DFT results

According to PBE+D3(BJ), S2 Se2 Sn1 Ti1 (space group Pm) has a lattice constant a of 5.876 angstrom, a b of 3.538 angstrom, a lattice parameter c of 6.447 angstrom, a density of 4.815 g/cc, a mean nearest-neighbour distance of 2.507 angstrom and a lattice parameter β (conventional cell) of 90.37 degrees.
According to r2SCAN, bismuth incorporated on the germanium sublattice (site 1 of 4) in ordered Sn0.125Si0.375Ge0.5 (space group P1) (1 of 16 replaced) has a lattice constant a of 4.041 angstrom, a b of 7.022 angstrom, a lattice parameter c of 7.037 angstrom, an average of the 4 shortest interatomic distances from the doping site of 2.713 angstrom and a volume change per atom of 2.495 %.